DFT results

compound & space group & system & method & volume per atom [A^3/atom] \\
\hline
V2NiGaN & P4/mmm & - & BLYP & 12.3 \\
Bi5Sb3 & R3m & at 4.5 GPa & r²SCAN & 31.4 \\